At the optB88-vdW level, LiZn2GaSe4 [I-42m, #121] shows a directionally averaged hole effective mass (harmonic mean) of 0.349 m_e.
At the r2SCAN+D3(BJ) level, SrTiV2O8 [P-3m1, #164] (remark: doubtful) shows a directionally averaged hole effective mass (harmonic mean) of 2.067 m_e.
At the r²SCAN level, Rb2YScSe2S2 [P2/m, #10] shows a directionally averaged hole effective mass (harmonic mean) of 0.496 m_e, a highest Γ-point phonon frequency of the simulation cell of 273.8 cm⁻¹ and an enthalpy of mixing ΔH_mix from the P2/m end members Rb2YScSe4 and Rb2YScS4 of 4.819 meV atom⁻¹.
At the EV93 level, KRbPdH2 [Cmcm] shows a directionally averaged hole effective mass (harmonic mean) of 1.596 m_e.
According to r²SCAN, KRb3Pd2O4 [Cm] (remark: doubtful) has a directionally averaged hole effective mass (harmonic mean) of 1.860 m_e.
According to GGA-PBEsol, K2Y2Se3S [Cm, #8] (remark: doubtful: it relaxed to a cell whose proportions differ from the given one's by over 8%) has a directionally averaged hole effective mass (harmonic mean) of 0.445 m_e, a G_VRH of 23.00 GPa, a VRH-averaged elastic modulus E of 57.83 GPa, a highest Γ-point phonon frequency of the simulation cell of 245.2 cm⁻¹, an enthalpy of mixing ΔH_mix from the P-3m1 end members KYS2 and KYSe2 of 3.949 meV atom⁻¹ and a polycrystalline Poisson's ratio ν (Hill average) of 0.257.
According to r²SCAN, BeMgCd2Se4 [P-42m, #111] has a directionally averaged hole effective mass (harmonic mean) of 0.415 m_e and a highest Γ-point phonon frequency of the simulation cell of 421.1 cm⁻¹.
At the GGA-PBEsol level, Cd6Zn2SSe7 [P3m1, #156] shows a directionally averaged hole effective mass (harmonic mean) of 0.215 m_e.
At the HISS level, V2MoWO10 [P-4] (remark: not the ground state; doubtful) shows a directionally averaged hole effective mass (harmonic mean) of 3.984 m_e.
According to DFT-LDA, BeMg2ZnS4 [P-42m, #111] has a directionally averaged hole effective mass (harmonic mean) of 0.604 m_e, a G_VRH of 28.95 GPa, a VRH-averaged elastic modulus E of 77.01 GPa, a highest Γ-point phonon frequency of the simulation cell of 504.9 cm⁻¹, an enthalpy of mixing ΔH_mix from the P-43m end members BeZn3S4 and BeMg3S4 of 9.151 meV atom⁻¹ and a polycrystalline Poisson's ratio ν (Hill average) of 0.330.
At the mTASK level, Hf2ZrTiS8 [Pm, #6] shows a directionally averaged hole effective mass (harmonic mean) of 0.391 m_e.
At the r²SCAN level, Ba4SeS3I4 [C2, #5] shows a directionally averaged hole effective mass (harmonic mean) of 1.471 m_e, a highest Γ-point phonon frequency of the simulation cell of 484.6 cm⁻¹ and an enthalpy of mixing ΔH_mix from the C2/m end members BaSI and BaSeI of 4.516 meV atom⁻¹.